Calculated properties

When SnNiCu₂ (P4/mmm, no. 123) (uniaxial strain ε = -3% along [110]) is calculated with GGA-PBEsol, the lowest q = 0 optical phonon frequency ν_opt (minus sign if imaginary) is 119.7 cm^-1.